crystal, space group, case, theory, remark, result
polar orthorhombic hafnium(IV) oxide, "Pca2_1, No. 29", "Ni_Hf center, growth conditions most conducive to defect formation", r2SCAN with HSE06 band edges, further charges may be stable, formation energy with Fermi level at valence band top (charge -4) 16.32 eV
orthorhombic Cu2ZnSiS4 (CZSiS), "Pmn2_1, No. 31", "Mg_Cu center, growth conditions most conducive to defect formation", r2SCAN with HSE06 band edges, -, formation energy with Fermi level at valence band top (charge -1) 4.78 eV
chalcopyrite ZnSnN2, I-42d, "O on N's site, in equilibrium with the phases into which the crystal would decompose", r2SCAN with HSE06 band edges, further charges may be stable, formation energy with Fermi level at valence band top (charge 0) 0.27 eV
monoclinic BaO8P2Sn, "C2/m, No. 12", "V_O center, 4i site at (0.31, 0, 0.88), under the growth conditions most favorable for the defect", r2SCAN with HSE06 band edges, further charges may be stable, formation energy with Fermi level at valence band top (charge +2) -3.79 eV
NaCl-type strontium monoxide, -, "Sr_i center, growth conditions most conducive to defect formation", r2SCAN with HSE06 band edges, further charges may be stable, formation energy with Fermi level at valence band top (charge +2) -1.35 eV
monoclinic AlNbO4, C2/m, "Al on Nb's site, in the growth that favours it most", r2SCAN with HSE06 band edges, -, formation energy with Fermi level at valence band top (charge +2) 1.71 eV; formation energy with Fermi level at valence band top (charge +1) 1.85 eV; formation energy with Fermi level at valence band top (charge -1) 5.32 eV; formation energy with Fermi level at valence band top (charge -2) 7.92 eV
Au2(SeO3)2(SeO4), Cmc21, "K on Au's site, in equilibrium with the phases into which the crystal would decompose", r2SCAN+rVV10 with HSE06 band edges, further charges may be stable, formation energy with Fermi level at valence band top (charge +1) 3.36 eV; formation energy with Fermi level at valence band top (charge -1) 5.42 eV; formation energy with Fermi level at valence band top (charge -2) 7.30 eV
monoclinic O8P2W, "C2/m, No. 12", "Cl_O center, 4i site at (0.01, 0, 0.76), under the growth conditions most favorable for the defect", r2SCAN+rVV10 with HSE06 band edges, further charges may be stable, formation energy with Fermi level at valence band top (charge 0) 0.12 eV
CaBi2O4, C2/m, "Gd on Ca's site, in the growth that favours it most", r2SCAN with HSE06 band edges, further charges may be stable, formation energy with Fermi level at valence band top (charge +1) -1.57 eV; formation energy with Fermi level at valence band top (charge 0) 1.32 eV
monoclinic AlVO4 (aluminium orthovanadate), "C2/m, No. 12", "Al_V center, growth conditions most conducive to defect formation", r2SCAN with HSE06 band edges, -, formation energy with Fermi level at valence band top (charge +1) 2.01 eV; formation energy with Fermi level at valence band top (charge -1) 5.05 eV; formation energy with Fermi level at valence band top (charge -2) 7.36 eV
orthorhombic AgBaS3Sc, "Pnma, No. 62", "Mn_Sc center, growth conditions most conducive to defect formation", r2SCAN with HSE06 band edges, -, formation energy with Fermi level at valence band top (charge +1) 0.64 eV; formation energy with Fermi level at valence band top (charge 0) 0.63 eV; formation energy with Fermi level at valence band top (charge -1) 1.15 eV
K2TiO3, Cmcm, "Nb on Ti's site, in the growth that favours it most", r2SCAN with HSE06 band edges, further charges may be stable, formation energy with Fermi level at valence band top (charge +1) -3.51 eV; formation energy with Fermi level at valence band top (charge 0) 0.65 eV
rhombohedral ordered Mg0.5Zn0.5O, "R-3m, No. 166", "Gd_Zn center, growth conditions most conducive to defect formation", r2SCAN with HSE06 band edges, -, formation energy with Fermi level at valence band top (charge +1) -1.58 eV; formation energy with Fermi level at valence band top (charge 0) 2.87 eV
monoclinic In2Si2O7 (indium pyrosilicate), "C2/m, No. 12", "In_i center, growth conditions most conducive to defect formation", r2SCAN with HSE06 band edges, further charges may be stable, formation energy with Fermi level at valence band top (charge +1) 0.25 eV
Lu3Al5O12 garnet, -, "Lu_i center, growth conditions most conducive to defect formation", r2SCAN with HSE06 band edges, further charges may be stable, formation energy with Fermi level at valence band top (charge +2) -0.86 eV
trigonal BaBi2O6, "P-31m, No. 162", "Ba_i center, Δμ from equilibrium with the host's decomposition products", r2SCAN with HSE06 band edges, further charges may be stable, formation energy with Fermi level at valence band top (charge +2) -2.40 eV
chalcopyrite silver selenogallate, -, "Ga_i center, growth conditions most conducive to defect formation", r2SCAN+rVV10 with HSE06 band edges, further charges may be stable, formation energy with Fermi level at valence band top (charge +3) 0.68 eV; formation energy with Fermi level at valence band top (charge +2) 1.34 eV; formation energy with Fermi level at valence band top (charge +1) 1.40 eV
baddeleyite-type NbON, P21/c, "O on N's site, in equilibrium with the phases into which the crystal would decompose", r2SCAN with HSE06 band edges, further charges may be stable, formation energy with Fermi level at valence band top (charge +1) -2.44 eV; formation energy with Fermi level at valence band top (charge 0) 0.30 eV
monoclinic C16H6O8Pb2, "C2/m, No. 12", "F_O center, 8j site at (0.2, 0.19, 0.79), in equilibrium with the host's decomposition products", r2SCAN+rVV10 with HSE06 band edges, -, formation energy with Fermi level at valence band top (charge +1) 0.10 eV
LiNb3O8, Cmcm, "Cl on O's site, site 4c at 0 0.92 0.25, in the growth that favours it most", r2SCAN with HSE06 band edges, further charges may be stable, formation energy with Fermi level at valence band top (charge +1) -2.70 eV; formation energy with Fermi level at valence band top (charge 0) 1.33 eV
triclinic O8P2SrZr, "P-1, No. 2", "Nb_Zr center, growth conditions most conducive to defect formation", r2SCAN with HSE06 band edges, -, formation energy with Fermi level at valence band top (charge +1) -3.01 eV; formation energy with Fermi level at valence band top (charge 0) 0.55 eV; formation energy with Fermi level at valence band top (charge -1) 5.39 eV
Zn4BeS5, I-4m2, "Mn on Zn's site, site 4e at 0 0 0.2, in the growth that favours it most", r2SCAN with HSE06 band edges, further charges may be stable, formation energy with Fermi level at valence band top (charge +2) 0.78 eV; formation energy with Fermi level at valence band top (charge 0) 0.16 eV
orthorhombic In2Se4Sr, "Fddd, No. 70", "In_Se center, 32h site at (0.02, 0.25, 0.59), under the most favorable growth conditions for the defect", r2SCAN+rVV10 with HSE06 band edges, -, formation energy with Fermi level at valence band top (charge +1) 0.39 eV
monoclinic CuNb3O8, "P2_1/c, No. 14", "Cu_i center, growth conditions most conducive to defect formation", r2SCAN with HSE06 band edges, further charges may be stable, formation energy with Fermi level at valence band top (charge +1) 0.66 eV